Simulation summary

## Cs2ReCl2F4 [C2/m]
r²SCAN+rVV10 results
magnetic moment per atom: 0.00 μB per atom

## orthorhombic LiNb2O4 [Pnnm]
GGA-PBE results
magnetic moment per atom: 0.00 μB per atom

## UFe2P2 [I4/mmm]
GGA-PBE results
magnetic moment per atom: 0.00 μB per atom

## monoclinic thorium titanate [C2/c]
GGA-PBE results
magnetic moment per atom: 0.00 μB per atom

## orthorhombic RuInGa2 [Pmn2_1]
r2SCAN meta-GGA results
magnetic moment per atom: 0.00 μB per atom

## rhombohedral LaYMn2O6 [R3]
r2SCAN meta-GGA results
magnetic moment per atom: 0.80 μB per atom

## CsRbMg2F6 [Fm-3m]
r2SCAN meta-GGA results
magnetic moment per atom: 0.00 μB per atom

## monoclinic copper(II) tetrachloroaluminate [P2_1/c]
r2SCAN meta-GGA results
remark: the magnetic order is undecided
magnetic moment per atom: 0.09 μB per atom

## triclinic SrAlSbTe4 [P-1]
r2SCAN meta-GGA results
magnetic moment per atom: 0.00 μB per atom

## LuCoRuSn [F-43m]
r2SCAN meta-GGA results
magnetic moment per atom: 0.00 μB per atom

## cubic zinc chloride [Fd-3m]
r2SCAN meta-GGA results
magnetic moment per atom: 0.00 μB per atom

## hexagonal ScCrC2 [P6_3/mmc]
r2SCAN meta-GGA results
magnetic moment per atom: 0.00 μB per atom

## tetragonal CsAuCl2 [I4/mcm]
r2SCAN meta-GGA results
magnetic moment per atom: 0.00 μB per atom

## orthorhombic Sc2CrO5 [Imm2]
r²SCAN+U results
remark: the magnetic order is undecided
magnetic moment per atom: 0.25 μB per atom

## Hf3Ni2Os3B2 [Pmc21]
r2SCAN meta-GGA results
magnetic moment per atom: 0.04 μB per atom

## rhombohedral Ba3Y4O9 [R3]
r2SCAN meta-GGA results
magnetic moment per atom: 0.00 μB per atom